Relaxed structures from a DFT study of these cases:
- an O vacancy with added H near the interface of monoclinic HfO2(001) on amorphous SiO2
- an O vacancy near the interface of monoclinic HfO2(001) on amorphous SiO2

They can include metastable forms and reference structures, such as a clean host or a free molecule. Learned potentials proposed many of the starting structures, and made any amorphous part.

A periodic cell (HHf50O177Si39, charge -1), relaxed in r2SCAN:
267
Lattice="11.4649 0 0 0.1224 11.5557 0 0 0 26.6217" pbc="T T T"
O 10.492 1.839 0.103
O 0.528 4.089 0.052
O 2.867 8.654 0.08
O 7.928 8.838 0.106
O 3.45 11.332 0.082
O 1.16 6.738 0.192
O 6.157 4.177 0.302
O 2.771 2.308 0.505
O 9.634 5.306 0.518
O 0.576 9.319 0.511
O 7.447 0.259 0.619
Hf 5.671 11.414 0.704
O 5.441 7.03 0.752
Hf 3.531 6.792 0.957
Hf 9.984 9.026 0.982
Hf 0.775 2.243 1.231
Hf 7.759 4.497 1.252
Hf 9.115 0.797 1.411
Hf 4.731 3.205 1.397
Hf 2.404 10.11 1.55
Hf 0.125 5.593 1.587
O 3.611 4.907 1.742
Hf 6.813 7.991 1.685
O 1.189 0.326 1.768
O 8.31 2.694 1.808
O 5.858 9.739 1.889
O 10.618 7.36 1.991
O 5.471 1.453 2.361
O 10.124 10.697 2.393
O 0.909 3.784 2.545
O 7.742 6.174 2.463
O 3.289 8.367 2.553
O 10.811 1.755 2.742
O 8.607 8.68 2.721
O 6.293 4.026 2.825
O 1.683 6.287 2.796
O 3.86 10.981 2.769
O 3.547 2.868 3.232
O 10.322 5.126 3.229
O 8.136 0.569 3.285
O 1.247 9.752 3.263
O 5.882 7.59 3.496
Hf 0.214 0.018 3.662
Hf 7.137 2.305 3.707
Hf 2.614 4.633 3.703
Hf 9.488 6.984 3.719
Hf 4.834 9.366 3.754
Hf 3.97 1.068 4.044
Hf 1.774 7.944 4.127
Hf 8.661 10.313 4.107
Hf 10.854 3.365 4.172
Hf 6.315 5.697 4.189
O 1.934 0.803 4.403
O 8.851 3.046 4.508
O 4.32 5.395 4.472
O 11.224 7.577 4.544
O 6.65 10.042 4.458
O 5.864 1.33 5.04
O 10.546 10.569 5.042
O 1.314 3.649 5.101
O 8.224 5.94 5.117
O 3.642 8.268 5.143
O 11.149 1.482 5.34
O 4.373 10.746 5.343
O 6.598 3.798 5.389
O 2.057 6.091 5.389
O 8.948 8.401 5.371
O 3.591 2.055 5.915
O 1.356 8.991 5.9
O 8.276 11.315 5.928
O 10.497 4.383 5.964
O 5.955 6.603 6.056
Hf 1.587 1.758 6.307
Hf 10.851 8.629 6.341
Hf 6.274 10.974 6.311
Hf 8.476 4.068 6.365
Hf 3.916 6.349 6.389
Hf 9.907 0.426 6.722
Hf 3.099 9.67 6.742
Hf 5.303 2.785 6.752
Hf 0.787 5.069 6.803
Hf 7.693 7.359 6.804
O 2.141 11.471 7.037
O 8.979 2.245 7.139
O 6.72 9.144 7.103
O 4.369 4.55 7.153
O 11.301 6.861 7.204
O 10.875 10.281 7.641
O 6.201 1.051 7.675
O 1.629 3.35 7.726
O 4.005 7.968 7.74
O 8.59 5.661 7.77
O 4.773 10.53 7.934
O 0.086 1.283 7.955
O 7.012 3.617 7.989
O 2.426 5.931 8.003
O 9.346 8.209 8.032
O 8.811 0.076 8.529
O 1.986 9.335 8.468
O 4.284 2.454 8.579
O 11.149 4.734 8.627
O 6.689 7.068 8.693
Hf 7.902 1.884 8.901
Hf 1.084 11.121 8.883
Hf 5.639 8.815 8.961
Hf 3.317 4.236 9.09
Hf 10.228 6.532 9.058
Hf 4.695 0.612 9.298
Hf 0.156 2.908 9.386
Hf 2.497 7.569 9.422
Hf 9.373 9.829 9.361
Hf 7.082 5.232 9.458
O 2.715 0.248 9.675
O 5.112 4.976 9.804
O 7.387 9.521 9.764
O 9.63 2.419 9.876
O 0.457 7.231 9.873
O 11.234 10.134 10.206
O 6.613 0.81 10.276
O 1.995 3.118 10.319
O 4.375 7.852 10.354
O 7.334 3.267 10.527
O 8.987 5.441 10.466
O 5.144 10.287 10.518
O 0.464 0.969 10.553
O 2.639 5.822 10.565
O 9.615 7.947 10.768
O 4.351 1.615 11.107
O 2.075 8.903 11.081
O 8.957 10.917 11.173
O 11.255 3.852 11.251
Hf 7.016 10.558 11.529
Hf 2.325 1.175 11.551
Hf 9.243 3.615 11.585
Hf 4.59 5.676 11.641
Hf 0.134 8.27 11.71
Hf 6.152 2.223 11.826
Hf 10.757 11.526 11.835
Hf 3.834 9.405 11.872
Hf 1.709 4.561 11.977
Hf 8.516 6.862 12.276
O 7.373 8.651 12.364
O 3.104 11.133 12.393
O 5.087 3.782 12.697
O 1.449 7.018 12.666
O 11.002 9.838 12.738
O 9.668 1.621 12.822
O 7.22 0.67 12.886
O 2.566 2.788 12.888
O 0.721 0.625 13.133
O 7.665 3.065 13.062
O 9.384 4.924 13.109
O 10.5 7.018 13.132
O 3.987 7.779 13.089
O 5.55 10.415 13.113
H 6.898 8.578 13.205
O 3.23 5.412 13.327
Si 3.999 2.963 13.611
O 0.564 4.744 13.628
Si 2.713 6.925 13.645
O 4.785 1.48 13.679
Si 8.277 1.691 13.659
Si 10.688 5.536 13.9
O 8.046 6.984 14.27
O 1.612 9.803 14.298
Si 5.188 11.493 14.269
Si 0.874 11.28 14.463
O 3.804 3.404 15.113
O 4 10.864 15.136
O 10.837 11.056 15.093
O 2.309 7.392 15.162
O 8.207 1.653 15.286
O 6.183 0.162 15.414
O 10.475 5.375 15.511
O 8.96 9.137 15.489
Si 1.597 8.784 15.575
O 1.617 0.429 15.666
Si 8.246 7.67 15.697
O 11.499 8.635 15.953
Si 10.347 9.787 15.986
Si 6.893 1.343 16.238
Si 2.937 11.091 16.313
O 5.982 2.69 16.422
O 6.793 7.867 16.369
Si 4.593 3.547 16.495
O 4.779 5.136 16.726
O 2.38 9.614 16.75
O 9.056 6.899 16.903
Si 10.287 5.86 17.032
O 10.176 10.315 17.491
O 3.467 0.33 17.553
O 3.561 2.993 17.6
O 0.165 6.59 17.571
O 4.595 7.693 17.614
O 7.208 0.77 17.722
Si 6.105 8.3 17.748
Si 4.213 6.131 17.879
O 6.329 9.887 17.872
O 2.635 5.986 18.1
O 10.028 4.702 18.19
Si 3.094 1.675 18.385
O 1.51 1.664 18.677
Si 7.031 11.066 18.727
Si 1.223 6.371 18.761
O 6.677 7.662 19.143
Si 10.056 10.57 19.065
O 4.99 5.636 19.21
O 10.74 0.358 19.443
O 8.464 10.674 19.401
O 1.372 7.713 19.633
O 3.959 1.698 19.733
Si 10.72 4.383 19.656
O 0.668 5.179 19.705
Si 0.388 1.456 19.831
O 11.027 2.83 19.945
O 10.764 9.363 19.89
O 5.94 11.358 19.885
Si 6.148 6.408 20.018
O 7.386 5.428 20.301
Si 0.744 8.915 20.485
O 1.824 10.136 20.452
Si 4.824 0.764 20.713
O 9.802 4.854 20.91
O 1.187 1.01 21.195
O 5.462 6.808 21.444
O 5.852 1.699 21.525
Si 8.334 5.01 21.541
Si 2.194 11.244 21.593
O 3.805 11.532 21.593
O 5.223 4.185 21.971
O 0.552 8.482 22.039
O 7.755 3.594 22.147
Si 6.253 2.999 22.376
Si 5.033 5.696 22.544
O 8.296 6.201 22.665
O 1.694 10.617 23.024
O 3.543 5.83 23.092
Si 0.728 9.334 23.404
O 6.006 5.835 23.828
O 6.066 2.486 23.909
O 10.75 9.81 23.93
Si 7.395 6.615 23.974
O 7.105 8.176 24.244
O 10.123 0.701 24.325
O 11.234 2.986 24.416
O 1.708 4.679 24.356
O 8.263 10.419 24.495
O 3.532 1.446 24.586
Si 3.217 5.188 24.557
O 1.318 8.41 24.589
O 10.711 5.506 24.75
Si 9.793 10.766 24.799
Si 4.81 2.444 24.909
O 4.147 3.906 24.924
Si 0.331 4.361 25.066
Si 11.09 1.609 25.206
O 8.148 6.03 25.285
Si 7.258 9.419 25.299
O 1.125 1.06 25.651
O 3.442 6.241 25.7
O 5.928 10.205 25.721
Si 9.685 6.224 25.771
Si 2.756 1.101 25.975
O 10.133 7.736 25.991
Si 1.366 8.225 26.192
O 5.217 1.845 26.376
O 9.967 10.765 26.412

A periodic cell (HHf50O177Si39, charge -1), relaxed in r2SCAN:
267
Lattice="11.4649 0 0 0.1224 11.5557 0 0 0 26.6217" pbc="T T T"
O 0.527 4.087 0.049
O 10.499 1.832 0.099
O 2.865 8.652 0.075
O 7.928 8.838 0.1
O 3.453 11.33 0.077
O 1.155 6.737 0.185
O 6.158 4.178 0.297
O 2.772 2.307 0.497
O 9.641 5.305 0.517
O 0.576 9.321 0.504
O 7.448 0.256 0.617
Hf 5.672 11.413 0.709
O 5.437 7.03 0.751
Hf 3.527 6.792 0.964
Hf 9.984 9.028 0.978
Hf 0.778 2.243 1.229
Hf 7.762 4.497 1.246
Hf 9.116 0.798 1.408
Hf 4.736 3.205 1.398
Hf 2.407 10.11 1.545
Hf 0.129 5.592 1.586
O 3.616 4.904 1.739
Hf 6.814 7.988 1.68
O 1.194 0.327 1.762
O 8.314 2.695 1.8
O 5.861 9.736 1.885
O 10.622 7.36 1.982
O 5.476 1.451 2.36
O 10.128 10.698 2.386
O 0.915 3.784 2.542
O 7.746 6.174 2.454
O 3.294 8.37 2.549
O 10.815 1.755 2.737
O 8.61 8.681 2.71
O 6.297 4.025 2.82
O 1.694 6.289 2.788
O 3.866 10.982 2.763
O 3.551 2.867 3.229
O 10.33 5.129 3.225
O 8.142 0.573 3.281
O 1.251 9.752 3.255
O 5.888 7.59 3.494
Hf 0.22 0.019 3.658
Hf 7.142 2.306 3.707
Hf 2.62 4.632 3.7
Hf 9.492 6.987 3.711
Hf 4.84 9.366 3.753
Hf 3.975 1.067 4.043
Hf 1.781 7.946 4.125
Hf 8.665 10.313 4.101
Hf 10.86 3.366 4.169
Hf 6.32 5.695 4.186
O 1.94 0.801 4.4
O 6.654 10.048 4.448
O 8.857 3.048 4.5
O 4.325 5.393 4.468
O 11.23 7.582 4.533
O 5.869 1.331 5.036
O 10.552 10.571 5.033
O 1.323 3.65 5.098
O 8.228 5.943 5.105
O 3.65 8.268 5.139
O 11.156 1.486 5.335
O 4.379 10.747 5.342
O 6.604 3.796 5.386
O 2.065 6.092 5.386
O 8.951 8.406 5.35
O 3.596 2.055 5.912
O 1.363 8.998 5.892
O 8.282 11.314 5.922
O 10.504 4.385 5.957
O 5.96 6.596 6.051
Hf 1.593 1.758 6.306
Hf 10.854 8.641 6.327
Hf 6.28 10.975 6.308
Hf 8.482 4.068 6.361
Hf 3.923 6.345 6.391
Hf 9.909 0.438 6.717
Hf 3.107 9.667 6.74
Hf 5.306 2.781 6.753
Hf 0.799 5.066 6.797
Hf 7.699 7.364 6.79
O 2.151 11.473 7.035
O 8.983 2.254 7.135
O 6.715 9.14 7.085
O 4.375 4.545 7.153
O 11.317 6.866 7.186
O 10.883 10.291 7.631
O 6.207 1.048 7.668
O 1.634 3.347 7.724
O 4.011 7.966 7.734
O 8.593 5.664 7.753
O 4.779 10.527 7.941
O 0.092 1.287 7.954
O 7.013 3.617 7.991
O 2.435 5.922 8.005
O 9.356 8.221 7.992
O 8.822 0.097 8.515
O 1.991 9.333 8.46
O 4.293 2.447 8.586
O 11.152 4.735 8.615
O 6.704 7.073 8.683
Hf 7.896 1.888 8.912
Hf 1.1 11.124 8.878
Hf 10.246 6.545 9.02
Hf 5.653 8.819 8.963
Hf 3.321 4.225 9.095
Hf 4.723 0.6 9.312
Hf 9.38 9.849 9.336
Hf 0.147 2.911 9.382
Hf 7.075 5.234 9.44
Hf 2.508 7.568 9.416
O 2.727 0.238 9.681
O 7.403 9.535 9.725
O 5.105 5.001 9.797
O 9.623 2.434 9.881
O 0.474 7.23 9.86
O 11.252 10.139 10.197
O 6.619 0.834 10.266
O 1.983 3.118 10.32
O 4.386 7.841 10.349
O 8.978 5.476 10.442
O 7.33 3.291 10.547
O 5.184 10.264 10.542
O 0.47 0.977 10.551
O 2.615 5.836 10.59
O 9.653 7.962 10.671
O 4.344 1.606 11.116
O 2.097 8.897 11.071
O 8.972 10.934 11.147
O 11.237 3.867 11.249
Hf 2.332 1.161 11.551
Hf 9.222 3.637 11.588
Hf 4.571 5.689 11.634
Hf 7.078 10.402 11.621
Hf 0.159 8.307 11.681
Hf 6.159 2.172 11.824
Hf 10.757 11.542 11.821
Hf 3.866 9.4 11.88
Hf 1.701 4.537 11.969
Hf 8.503 6.983 12.115
O 7.541 8.649 12.355
O 3.075 11.11 12.388
O 5.096 3.792 12.676
O 1.403 7.109 12.746
O 11.016 9.855 12.731
O 9.674 1.634 12.819
O 7.241 0.629 12.902
O 2.568 2.783 12.894
O 7.651 3.045 13.077
O 9.328 4.944 13.122
O 10.408 7.071 13.124
O 3.99 7.744 13.067
O 5.514 10.419 13.128
O 0.708 0.631 13.153
O 3.185 5.413 13.317
Si 4.013 2.977 13.592
O 0.526 4.804 13.606
O 4.804 1.494 13.675
Si 8.281 1.67 13.656
Si 2.704 6.934 13.655
Si 10.644 5.583 13.867
O 1.613 9.806 14.322
Si 5.185 11.504 14.274
O 7.994 6.775 14.459
Si 0.855 11.272 14.469
H 7.822 5.83 14.574
O 3.831 3.429 15.098
O 3.975 10.928 15.148
O 10.815 11.016 15.101
O 2.365 7.404 15.193
O 8.222 1.646 15.289
O 6.174 0.175 15.43
O 9.004 9.006 15.411
O 10.404 5.42 15.491
Si 1.629 8.787 15.593
O 1.565 0.428 15.697
Si 8.251 7.648 15.849
O 11.531 8.61 15.984
Si 10.352 9.728 15.966
Si 6.901 1.357 16.234
Si 2.914 11.12 16.329
O 6.011 2.723 16.409
Si 4.614 3.568 16.481
O 6.8 7.88 16.461
O 4.803 5.161 16.723
O 2.397 9.629 16.769
Si 10.305 5.819 17.046
O 9.058 6.867 17.025
O 10.054 10.212 17.467
O 3.441 0.357 17.574
O 3.589 3.017 17.592
O 0.198 6.524 17.555
O 4.582 7.709 17.649
O 7.208 0.799 17.729
Si 6.074 8.342 17.818
Si 4.228 6.135 17.892
O 6.315 9.924 17.891
O 2.657 5.961 18.131
O 10.041 4.649 18.183
Si 3.095 1.716 18.39
O 1.509 1.745 18.672
Si 7.028 11.106 18.742
Si 1.232 6.323 18.772
Si 10.038 10.55 19.033
O 5.024 5.643 19.212
O 6.651 7.718 19.21
O 10.775 0.33 19.313
O 8.46 10.709 19.418
O 1.333 7.671 19.638
O 3.949 1.734 19.745
Si 10.714 4.344 19.664
O 0.674 5.12 19.701
Si 0.377 1.441 19.793
O 10.754 9.36 19.876
O 5.933 11.393 19.891
O 10.976 2.786 19.963
Si 6.149 6.429 20.051
O 7.4 5.462 20.312
O 1.826 10.093 20.439
Si 0.726 8.891 20.48
Si 4.805 0.785 20.72
O 9.803 4.852 20.906
O 1.155 0.965 21.154
Si 8.34 5.016 21.55
O 5.448 6.814 21.467
O 5.829 1.705 21.551
Si 2.179 11.216 21.571
O 3.784 11.529 21.572
O 5.223 4.194 21.977
O 0.525 8.468 22.034
O 7.753 3.596 22.137
Si 6.251 3.007 22.388
Si 5.027 5.696 22.564
O 8.302 6.197 22.681
O 1.681 10.601 23.004
O 3.537 5.832 23.103
Si 0.714 9.323 23.399
O 6.008 5.831 23.84
O 6.078 2.503 23.923
O 10.738 9.804 23.922
Si 7.396 6.615 23.987
O 7.103 8.176 24.244
O 10.126 0.697 24.318
O 11.231 2.982 24.412
O 1.702 4.674 24.354
O 8.257 10.423 24.49
O 3.543 1.444 24.583
Si 3.208 5.184 24.567
O 1.313 8.405 24.583
O 10.705 5.502 24.746
Si 9.788 10.765 24.794
Si 4.815 2.446 24.916
O 4.144 3.905 24.924
Si 0.325 4.357 25.065
Si 11.093 1.603 25.201
O 8.146 6.031 25.299
Si 7.255 9.422 25.299
O 1.131 1.054 25.636
O 3.436 6.238 25.706
O 5.925 10.207 25.719
Si 9.688 6.224 25.773
Si 2.759 1.099 25.969
O 10.134 7.737 25.985
Si 1.364 8.224 26.188
O 5.22 1.845 26.38
O 9.966 10.764 26.405

A periodic cell (HHf50O177Si39, charge -1), relaxed in r2SCAN:
267
Lattice="11.4649 0 0 0.1224 11.5557 0 0 0 26.6217" pbc="T T T"
O 10.485 1.84 0.103
O 0.521 4.088 0.054
O 2.861 8.651 0.088
O 7.919 8.837 0.105
O 3.441 11.329 0.081
O 1.15 6.738 0.188
O 6.15 4.172 0.3
O 2.767 2.304 0.511
O 9.631 5.307 0.519
O 0.571 9.32 0.514
O 7.441 0.252 0.628
Hf 5.664 11.412 0.704
O 5.428 7.015 0.774
Hf 3.514 6.785 0.967
Hf 9.977 9.028 0.979
Hf 0.769 2.242 1.229
Hf 7.753 4.498 1.248
Hf 9.111 0.798 1.411
Hf 4.727 3.203 1.398
Hf 0.121 5.593 1.586
Hf 2.4 10.111 1.551
O 3.597 4.894 1.737
Hf 6.807 7.989 1.682
O 1.182 0.326 1.767
O 8.303 2.695 1.802
O 5.844 9.731 1.882
O 10.613 7.36 1.987
O 5.471 1.452 2.364
O 10.122 10.699 2.394
O 0.908 3.783 2.547
O 7.741 6.173 2.463
O 3.287 8.37 2.558
O 10.806 1.758 2.739
O 8.603 8.682 2.714
O 6.289 4.028 2.822
O 1.688 6.292 2.784
O 3.858 10.986 2.767
O 3.554 2.871 3.248
O 10.327 5.13 3.233
O 8.141 0.576 3.29
O 1.247 9.756 3.268
O 5.894 7.598 3.508
Hf 0.209 0.02 3.662
Hf 7.131 2.305 3.703
Hf 2.609 4.632 3.698
Hf 9.483 6.986 3.713
Hf 4.832 9.366 3.753
Hf 3.967 1.064 4.049
Hf 1.77 7.946 4.126
Hf 8.659 10.313 4.104
Hf 10.857 3.364 4.17
Hf 6.313 5.697 4.187
O 1.931 0.812 4.4
O 6.645 10.061 4.442
O 8.848 3.055 4.497
O 4.315 5.41 4.453
O 11.219 7.585 4.536
O 5.862 1.33 5.04
O 10.545 10.565 5.041
O 1.317 3.644 5.107
O 8.224 5.941 5.119
O 3.641 8.265 5.144
O 11.143 1.482 5.334
O 4.367 10.744 5.34
O 6.594 3.794 5.387
O 2.046 6.088 5.376
O 8.938 8.403 5.356
O 3.594 2.032 5.944
O 1.358 8.979 5.907
O 8.274 11.302 5.932
O 10.498 4.377 5.966
O 5.951 6.582 6.061
Hf 1.58 1.754 6.307
Hf 10.844 8.635 6.333
Hf 6.269 10.982 6.302
Hf 8.48 4.06 6.35
Hf 3.901 6.352 6.371
Hf 9.903 0.425 6.722
Hf 3.099 9.667 6.745
Hf 5.3 2.793 6.754
Hf 0.787 5.07 6.806
Hf 7.69 7.363 6.792
O 2.124 11.46 7.019
O 8.963 2.24 7.122
O 4.333 4.54 7.126
O 6.699 9.129 7.068
O 11.304 6.863 7.192
O 10.882 10.28 7.641
O 6.199 1.056 7.668
O 1.64 3.345 7.739
O 4.018 7.953 7.742
O 8.608 5.665 7.774
O 0.081 1.291 7.95
O 4.775 10.537 7.93
O 7.031 3.638 7.987
O 2.417 5.939 7.994
O 9.346 8.213 8.003
O 8.836 0.096 8.528
O 2.011 9.345 8.48
O 4.358 2.506 8.635
O 11.166 4.736 8.632
O 6.686 7.046 8.694
Hf 7.893 1.871 8.906
Hf 1.088 11.128 8.88
Hf 5.665 8.849 8.951
Hf 3.262 4.21 9.076
Hf 10.259 6.559 9.056
H 5.144 6.13 9.226
Hf 4.714 0.612 9.315
Hf 0.121 2.902 9.395
Hf 7.255 5.201 9.442
Hf 2.508 7.574 9.431
Hf 9.392 9.827 9.361
O 2.713 0.29 9.644
O 5.096 5.235 9.631
O 7.396 9.578 9.682
O 9.592 2.45 9.878
O 0.499 7.215 9.856
O 11.268 10.13 10.205
O 6.622 0.843 10.269
O 1.963 3.127 10.32
O 4.429 7.814 10.34
O 9.036 5.417 10.444
O 7.272 3.333 10.535
O 5.159 10.273 10.516
O 0.452 0.973 10.55
O 2.665 5.814 10.574
O 9.667 7.95 10.697
O 4.339 1.581 11.126
O 2.112 8.856 11.088
O 8.975 10.919 11.155
O 11.244 3.829 11.272
Hf 2.317 1.164 11.552
Hf 9.231 3.626 11.634
Hf 7.058 10.431 11.597
Hf 4.601 5.687 11.694
Hf 0.131 8.255 11.695
Hf 6.145 2.171 11.835
Hf 10.761 11.511 11.839
Hf 3.878 9.386 11.882
Hf 1.684 4.549 11.982
Hf 8.425 6.994 12.346
O 7.441 8.659 12.262
O 3.053 11.088 12.339
O 1.431 6.967 12.646
O 5.106 3.792 12.701
O 11.013 9.817 12.732
O 9.67 1.6 12.829
O 7.226 0.616 12.903
O 2.572 2.787 12.88
O 3.979 7.689 13.034
O 0.723 0.626 13.143
O 7.654 3.015 13.057
O 10.473 7.013 13.1
O 5.488 10.424 13.107
O 9.387 4.868 13.161
O 3.219 5.367 13.324
Si 4.006 2.975 13.607
O 0.553 4.751 13.628
Si 2.69 6.887 13.631
O 4.795 1.489 13.671
Si 8.276 1.646 13.663
Si 10.671 5.547 13.903
O 8.08 6.937 14.329
O 1.611 9.805 14.298
Si 5.179 11.497 14.273
Si 0.861 11.277 14.469
O 3.808 3.4 15.113
O 2.302 7.383 15.139
O 3.965 10.906 15.13
O 10.816 11.043 15.074
O 8.205 1.629 15.291
O 6.164 0.156 15.427
O 10.509 5.43 15.525
O 8.944 9.14 15.522
Si 1.592 8.776 15.565
O 1.577 0.415 15.699
Si 8.236 7.672 15.731
O 11.493 8.628 15.939
Si 10.342 9.782 15.988
Si 6.889 1.333 16.243
Si 2.915 11.086 16.324
O 5.984 2.684 16.427
O 6.779 7.853 16.395
Si 4.594 3.538 16.499
O 4.774 5.127 16.738
O 2.384 9.594 16.742
O 9.052 6.912 16.945
Si 10.294 5.886 17.051
O 10.212 10.326 17.493
O 3.446 0.31 17.573
O 3.559 2.974 17.596
O 0.162 6.622 17.61
O 4.581 7.685 17.632
O 7.204 0.762 17.729
Si 6.09 8.297 17.764
Si 4.207 6.122 17.891
O 6.313 9.884 17.883
O 2.629 5.972 18.108
O 10.043 4.709 18.195
Si 3.091 1.665 18.394
O 1.508 1.669 18.694
Si 7.033 11.057 18.733
Si 1.229 6.375 18.784
Si 10.067 10.566 19.066
O 4.985 5.63 19.223
O 6.661 7.668 19.164
O 8.471 10.657 19.392
O 10.739 0.357 19.465
O 3.967 1.691 19.735
Si 10.722 4.388 19.664
O 0.67 5.183 19.727
O 1.402 7.712 19.661
Si 0.386 1.46 19.846
O 10.778 9.356 19.887
O 5.953 11.353 19.902
O 11.024 2.834 19.957
Si 6.14 6.407 20.03
O 7.38 5.429 20.311
Si 0.755 8.918 20.492
O 1.829 10.144 20.463
Si 4.83 0.761 20.72
O 9.798 4.857 20.916
O 1.188 1.017 21.21
O 5.854 1.7 21.532
Si 8.332 5.011 21.548
O 5.454 6.806 21.457
Si 2.197 11.251 21.604
O 3.809 11.536 21.604
O 5.218 4.182 21.981
O 0.553 8.489 22.047
O 7.753 3.596 22.157
Si 6.252 2.999 22.384
Si 5.027 5.692 22.553
O 8.293 6.202 22.675
O 1.696 10.624 23.035
O 3.538 5.829 23.102
Si 0.729 9.341 23.41
O 6.001 5.83 23.837
O 6.064 2.486 23.917
O 10.749 9.813 23.936
Si 7.389 6.613 23.979
O 7.096 8.175 24.246
O 10.116 0.703 24.326
O 11.224 2.989 24.416
O 1.704 4.676 24.363
O 8.258 10.418 24.495
O 3.527 1.447 24.589
Si 3.211 5.186 24.566
O 1.318 8.414 24.593
O 10.705 5.508 24.752
Si 9.788 10.768 24.799
Si 4.806 2.442 24.913
O 4.142 3.904 24.934
Si 0.324 4.362 25.067
Si 11.082 1.612 25.205
O 8.14 6.031 25.294
Si 7.252 9.419 25.297
O 1.119 1.067 25.654
O 3.437 6.239 25.709
O 5.923 10.208 25.718
Si 9.679 6.225 25.773
Si 2.75 1.101 25.976
O 10.126 7.738 25.991
Si 1.361 8.226 26.194
O 5.211 1.839 26.379
O 9.96 10.768 26.414
